Calculated properties

three-coordinated Si bonded to one Ge, one O and one Si near the interface of HfO2/SiO2 on Si0.5Ge0.5(001) biaxially strained to Si, 0.7 Å into the Si0.5Ge0.5 from interface 1, the upper (001) face of Si0.5Ge0.5 against SiO2, total charge +1, reaction: Si-H → bare Si + H in a nearby bond by DFT-r2SCAN (remark: one path at one site in one model; the same calculation in HSE06 missed its lab check) → Ea,rev 0.79 eV
amorphous In-Ga oxide (In:Ga = 2:1), In atom (bonded to 5 O; 2.92 Å from the defect) at an O vacancy holding one H (charge +1; as H on metal; the missing O was bonded to 1 In and 2 Ga; nearest metals Ga at 1.9 Å, Ga at 2.5 Å, In at 2.6 Å, In at 2.9 Å and Ga at 3.6 Å) by DFT-r2SCAN (remark: not checked against measurements; a learned potential made the glass; without the cell's charged background, about 0.2 eV higher per unit of positive charge; with the core hole its sign may differ) → initial-state indium 1s core-electron binding energy minus its mean value in the film without defects 0.49 eV, initial-state In 1s core-level shift (CLS) from the same atom's binding energy in the pristine structure 0.05 eV
cubic Ir [Fm-3m, cubic], cleavage fracture on a (111) plane decorated with Hf_Ir substitutional defects, Hf areal density 3.91 nm⁻², i.e. 1 per 4 in-plane primitive cells, uncharged cell, interlayer spacing 2.22 Å at the cut by r²SCAN+rVV10 on r²SCAN geometries (remark: the same calculation in r2SCAN missed its lab check) → segregation energy per Hf atom from the bulk to the relaxed fracture surface (negative for an embrittler) -0.12 eV, relative change in relaxed work of separation with respect to the pure crystal -1.3 %
(101)-oriented α-cristobalite SiO2 with a single-silanol surface concentration of 4.9 × 10¹⁴ cm⁻², Ru atom (in C7H9O3Ru; bonded to 3 C, and to 2 O of the surface) of the adsorbed product of the step O-Ru(EtCp)* + O3 → O-Ru(EtCpO3)* (earlier: Ru(EtCp)(dmpd) binds at O-H and loses dmpd as Hdmpd; dmpd = 2,4-dimethylpentadienyl), surface coverage 0.61 nm⁻² by r²SCAN ΔSCF on r²SCAN+rVV10 geometries (remark: not checked against measurements; the product may have lower forms; about the mean of a spin-split line; less sure for a transition metal in a compound) → core-level Ru 3d5/2 binding-energy shift (relative to Ru bonded to 10 C in gaseous Ru(EtCp)(dmpd)) 1.20 eV, initial-state part of the Ru 3d5/2 shift (relative to Ru bonded to 10 C in gaseous Ru(EtCp)(dmpd)) 1.28 eV, final-state (screening) part of the Ru 3d5/2 shift (relative to Ru bonded to 10 C in gaseous Ru(EtCp)(dmpd)) -0.08 eV
(110) surface of copper, initially bare, with 8.4 chlorine atoms added per square nanometer, recoil ejection of Cu from the surface, θ = 0° kick along the outward normal to Cu, anchored by 7 Cu-Cu and 2 Cu-Cl bonds, 1.82 Å below the highest atom, 0.72 nm² cell, 0 K by DFT-r2SCAN → mean Cu-Cu bond length between it and the surface before the kick 2.53 Å, mean d_Cu-Cl to the surface prior to the kick 2.33 Å, initial Bader charge of the Cu recoil atom 0.30 e, mean Bader charge on the bonded Cl neighbors before the kick -0.51 e, mean Bader charge on the bonded Cu neighbors before the kick 0.12 e
4H-polytype SiC(0001) with every topmost Si atom bearing one OH, ordered monolayer of the aminosilane C12H29NSi (O-H* + R-SiMe2(NMe2) → O-SiMe2R* + HNMe2, R = octyl) by rev-vdW-DF2 (remark: not checked against measurements; on the hexagonally stacked one of this polytype's two terraces; a small difference, which magnifies errors) → reaction energy ΔEr per molecule inserted into the monolayer (from 2.04 to 2.44 molecules/nm², negative if downhill) 0.8 eV, reaction energy ΔEr per molecule inserted into the monolayer (from 2.44 to 3.05 molecules/nm², negative if downhill) -1.1 eV
aqueous cleavage of the Si-Si bond of SiH2(NH2)-SiH3 (a cluster model of silicon-rich nitride) by water, +3 explicit H2O, pure H2O, associative by LC-ωPBE-D3(BJ)/SMD//B3LYP-D4 (remark: this method missed its lab check) → overall free-energy barrier ΔG‡ (25 °C, largest climb from the reactants or any earlier minimum) 85.0 kJ/mol, log10 of the reaction rate per bond in 1/s from the Eyring equation for pure water at 25 °C -2.1
cubic GaSb [F-43m, cubic], (111)[11-2] shear at a constant hydrostatic pressure of 8 GPa, other stress components relaxed, stress and strain relative to the hydrostatic state by HSE06 on r²SCAN geometries (remark: on a coarse k-mesh that may miss the band edges) → band gap at the r2SCAN maximum stress 0.00 eV